## reaction Ru(CH2CHCHCH2)(PhEt)* → Ru(PhEt)* + CH2CHCHCH2* on Ru(0001), PhEt: ethylbenzene
rev-vdW-DF2 results
remark: DFT didn't follow the whole path
r(Ru···C) of the scissile bond in the transition structure: 3.28 Å
ν‡ (magnitude of the imaginary frequency, fixed slab): 63 cm-1
net QTAIM charge on the adsorbate in the transition state: -0.85 e
ZPE(TS) − ZPE(reactant state): -0.10 eV

## β-Si₃N₄ (P6₃/m), oxygen–hydrogen complex (Oᵢ–Hᵢ), charge 0, spin 1/2, about C1 symmetry, nucleus: H with 1 O at 0.97 Å, part of the defect, 0.97 Å from the atom with the most spin
r2SCAN on HSE06 geometries results
remark: this charge is never the stable one
¹H isotropic hyperfine coupling constant: -44.9 MHz
¹H dipolar hyperfine coupling T (A∥ = a_iso + 2T): 30.2 MHz
net spin within the atom's Voronoi cell: 0.018 electrons

## amorphous InGaZnO₄ (a-InGaZnO₄), Zn atom (neighbours O at 1.91, 1.93, 2.09, 2.14 and 2.35 Å; nearest metal In at 2.96 Å; 2.59 Å from the defect) at interstitial H (charge +1; as a hydroxyl; nearest metals Zn at 2.4 Å, Zn at 2.5 Å, Zn at 2.6 Å, In at 2.7 Å and Zn at 2.9 Å)
r²SCAN results
remark: such values missed their lab check; a learned potential made the glass; includes a lasting rearrangement of the glass; the sign means little, as η is near 1
zinc-67 quadrupolar coupling C_Q: 15.9 MHz
ηQ: 0.93

## clean Mo(110) surface, reacted TiCl4 (split into Cl2Ti (on Mo) and 2 × Cl (on Mo)), surface coverage 0.89 nm⁻²
r2SCAN on r2SCAN+rVV10 geometries results
remark: other products may be lower
WF after adsorption: 4.31 eV

## AlN(0001), with NH2 on three in four of the top Al atoms and NH3 on the rest, reaction N-H* + HfCp(OMe)3 → N-Hf(OMe)3* + CpH (HfCp(OMe)3 = (cyclopentadienyl)trimethoxohafnium), 1.00 nm² cell, gas at 10 Pa
transition-state theory on ωB97M-V//r2SCAN+rVV10 results
remark: r2SCAN+rVV10 missed its lab check on sticking probabilities; a lower path may exist; the polar slab has an unscreened field; with estimated vibrations
base-10 logarithm of the unimolecular rate constant from the adsorbed state in s⁻¹ at 250 °C: -7.8

## CO₂* → CO* + O* on Ir(111) already carrying 3.9 × 10¹⁴ C adatoms/cm², 1.03 nm² surface supercell
r2SCAN+rVV10//rev-vdW-DF2 results
remark: the same calculation in rev-vdW-DF2 missed its lab check on clean surfaces' barriers; the search may have missed a lower arrangement of the layer
activation energy (Ea) relative to the adsorbed reactant state: 0.94 eV
activation barrier for the back reaction starting from separately adsorbed products: 1.27 eV
transition-state energy relative to the gas-phase reactant: 0.64 eV
ETS(covered) − ETS(clean), both relative to the gas phase: 0.48 eV

## H-passivated Si(100)-(2×1), each dimer atom bonded to one H, reaction Si-H* + MoOCl4 → Si-MoOCl3* + HCl (ligand exchange on a hydrogen-ended surface), surface cell area 1.18 nm²
r2SCAN+rVV10 results
remark: not checked against measurements; a higher saddle may lie on the way; a more strongly bound state lies off this path; the path was followed in a higher electronic state
Ea from the adsorbed state: 1.09 eV
overall energy barrier including desorption (largest rise from any state to a later one): 1.09 eV

## RhAl (Pm-3m), freestanding 1.05 nm (110) film, thickness: 5 atomic layers, top-side adsorbate: ordered H at 8 atoms/nm², temperature: 300 K, transport direction: [1-10]
RPBE on rescaled r2SCAN geometries results
remark: not checked against measurements
ballistic conductance per unit width: 5.12 G₀/nm
ballistic Landauer conductance per cross-sectional area G/A: 0.371 ×10¹⁵ S/m²
bulk-normalized ballistic conductance per area: 0.885
ratio of electrical conductivity to that of the bulk for a common constant relaxation time: 0.738
ballistic conductance relative to the clean film along the same crystal direction: 0.970

## antipolar orthorhombic Pbca ZrO₂ with cation fractions of 12.5% scandium and 12.5% niobium, unstressed, disorder represented by a single Zr₂₄Sc₄Nb₄O₆₄ quasirandom cell
HSE06 on r2SCAN+rVV10 geometries results
remark: not checked against measurements
ΔE_HOMO relative to the polar Pca2_1 phase, aligned at the anions: -0.09 eV
conduction-band offset relative to the polar Pca21 phase (anion-aligned): -0.12 eV

## wurtzite GaN (P6₃mc), zirconium interstitial (Zrᵢ), at the lowest point of the migration energy curve
r²SCAN results
remark: a rival form or path lies close; a doubtful electronic state; not checked against measurements
relaxation volume ΔV_rel of the +2 charge state, Fermi energy at the valence band edge: 25.6 Å^3
V_rel (q = +2, EF = CBM): 37.1 Å^3

## fluorinated bixbyite In₂O₃(111) with 3.4 F/nm², top In atom (originally bonded to 3 O and 3 F) carrying 2 I (the surface has 2 F fewer), surface unit cell of 1.78 nm²
r2SCAN+rVV10 results
remark: a state may be metastable
Bader partial charge on the indium atom: 1.81 e
total ligand charge by Bader partitioning: -0.85 e
Δz of the In atom (positive outward): 0.08 Å
shortest surface bond of the In atom: 2.10 Å
remaining surface coordination of the In atom, ligands excluded: 4

## H₂O₂ + Si(OH)₃(NHSiH₃) reaction yielding SiH₃(NH₂) + Si(OH)₃(OOH) in water, 1 M in pure H2O, no dissociation, no explicit solvent waters
LC-ωPBE-D3(BJ)/SMD//B3LYP-D4 results
remark: checked against only a few measurements
Gibbs free energy change for the reaction at 25 °C: -7.4 kJ mol⁻¹